Computed values

When a neutral chromium antisite on the cobalt site (Cr_Co) in Mg2CrCo3S8 (space group R-3m) (28-atom cell) is calculated with r²SCAN (remark: not the ground state), the mean outward shift of the defect site's first shell of neighbours is 0.092 Å and the largest shift of a host atom is 0.095 Å.
When a neutral missing sulfur atom (V_S) (site 8 of 8) in ZrWMo2S8 (space group P3m1) (36-atom cell) is calculated with rVV10, the density of states within about 0.4 eV of the Fermi level is 0.222 states/eV per atom.
We ran r²SCAN on zinc replacing aluminum (Zn_Al) (site 2 of 5) in ordered In0.375Al0.625P0.125As0.875 (space group Cm) (1 in 15) and found that its substitution energy is 1.21 eV.
When a neutral missing barium atom (V_Ba) in BaMg5Ga2 (space group Immm) (32-atom cell) is calculated with mTASK, the density of states within about 0.4 eV of the Fermi level is 0.362 states/eV per atom.
We ran r2SCAN+rVV10 on nickel replacing cobalt (Ni_Co) in CaRuCoSi2 (space group I-4m2) (1 in 5) and found that its substitution energy is -0.47 eV.
When aluminum replacing gallium (Al_Ga) (site 1 of 2) in AgGa2Se4 (space group I-4) (1 in 10) is calculated with PBEsol, the lattice constant a is 5.573 Å, the lattice constant c is 10.84 Å, the mean distance from the doped site to its 4 nearest neighbours is 2.403 Å and the change in volume per atom is 0.186 %.
We ran BEEF-vdW on the (1 0 0) surface of LaTeSe2O (space group P4/nmm) (6.2 Å film) and found that its density of states within about 0.2 eV of the Fermi level is 0.486 states/eV per atom.
We ran LDA on zinc replacing gallium (Zn_Ga) (site 4 of 5) in InGa5P4As2 (space group Cm) (1 in 15) (remark: doubtful: it includes the strain energy of another functional's geometry) and found that its substitution energy is 0.74 eV.
We ran r²SCAN on a neutral Ga-on-Cr antisite in CrGa3 (space group P42/mnm) (32-atom cell, Ga-rich) and found that its formation energy is 1.79 eV.
We ran PBEsol on the (0 1 0) surface of TaMn2Co3 (space group Cmmm) (6.2 Å film) and found that its surface energy is 2.59 J/m2.
We ran PBEsol on the (1 0 0) surface of ordered Cd0.8Hg0.2S0.8Se0.2 (space group Imm2) (8.3 Å film) and found that its electron affinity is 4.50 eV.
When the (100) surface of MoIrAl (space group Imma) (13.7 Å film) is calculated with GAM, the density of states within about 0.2 eV of the Fermi level is 0.746 states/eV per atom.